DFT results

Compound	Symmetry	Case	Theory	Result
chalcopyrite-ordered In₀.₅Ga₀.₅As	-	-	hybrid DFT (HSE06)	net magnetic moment 0.00 μB per atom
BaPbHf₂O₆	R3	-	DFT (r2SCAN)	electronic permittivity by r2SCAN 4.90
NbInAl₂	I4/mmm	(111) facet	DFT-PBEsol	work function 4.24 eV
Co₅Ge	C2/m	-	DFT (r2SCAN)	density 9.11 g/cm³; states at Fermi level 0.671 per eV per atom
Cs4CdSb4As10	C2	-	hybrid DFT (HSE06)	theoretical band gap 1.61 eV
InAl2As3	Cmc21	-	r2SCAN+rVV10	net magnetic moment 0.00 μB per atom
Si3P2S3	Fm-3m	carriers: electrons	HSE06 with spin-orbit coupling where it matters, at 300 K	density-of-states mass of the electrons in HSE06 1.53 mₑ
Bi₂Mn(TeO₆)(SeO₄)₂	P-31c	-	hybrid DFT (HSE06)	theoretical least direct gap 3.20 eV; theoretical band gap with spin-orbit coupling 3.17 eV
Tb₂MoSi₂	C2/m	(20-1) facet	DFT (r2SCAN)	surface energy 1.16 J/m²
Cs₂PtTe₂S	C2/m	-	r2SCAN+rVV10	formation energy -0.88 eV per atom
Al₂Ge₅O₁₃	P-1	-	r2SCAN+rVV10	volume 9.1 Å³ per atom
Pd₃SnGeSb	Pnma	-	DFT (r2SCAN)	volume 18.9 Å³ per atom